First-principles data

CrNi$_{12}$Sb$_{3}$ (P4/mmm)
functional: r2SCAN meta-GGA
DOS at E$_{F}$: 0.70 per eV per atom

Ni$_{2}$Rh$_{5}$Pt$_{2}$ (C2/m)
functional: r2SCAN meta-GGA
DOS at E$_{F}$: 1.06 per eV per atom